DFT results

DFT (r2SCAN) run on Ga2V5C3 [R-3m], O in dilute solid solution finished: solution energy of O on the C site = -2.43 eV, ΔH_sol(O on C site) at saturation = 1.39 eV, misfit volume of substitutional oxygen on the carbon sublattice = 0.6 Å³
DFT (r2SCAN) run on LuSi2 [I4/mmm] (remark: the magnetic order is undecided) finished: highest magnetic moment on any atom = 0.10 μB, net magnetization = 0.05 T, absolute value of the spin polarization at EF = 14 %, energetic preference for ferromagnetism over the lowest-lying alternative ordering = 0.0 meV per magnetic atom
DFT (r2SCAN) run on ordered Mg1.5Cd0.5Au3 [P2_1/m], (31-1) slab finished: γ_surf = 0.90 J/m2
DFT (r2SCAN) run on AlCaF5 [P2_1/c] finished: E_form = -4.02 eV/atom
DFT (r2SCAN) run on AlYTeO6 [P-31c] finished: magnetic moment = 0.00 μB per atom
DFT (r2SCAN) run on Sc2Sb [P4/nmm], (001) slab finished: electron work function = 2.90 eV
DFT (r2SCAN) run on Sn3Sr7O2 [Cmmm] finished: atomic volume = 28.4 Å^3/atom
DFT (r2SCAN) run on ZnCa5O6 [C2/m] finished: E_form = -2.91 eV/atom
DFT (r2SCAN) run on Gd2TiO5 [Pnma], interstitial Na finished: ΔV on adding one Na atom = 8.1 Å³, change in total magnetic moment of the cell on adding one Na atom = 0.19 μB
r²SCAN+rVV10 run on RhNbSi [Pnma], (111) slab finished: γ_surf = 3.02 J/m2
r²SCAN+rVV10 run on HfAsSe [Immm], neutral selenium vacancy (V_{Se}), Se-rich finished: energy of formation = 3.16 eV
DFT (r2SCAN) run on Y3Zr2N4 [P-3m1], (01-13) surface finished: electron work function = 2.47 eV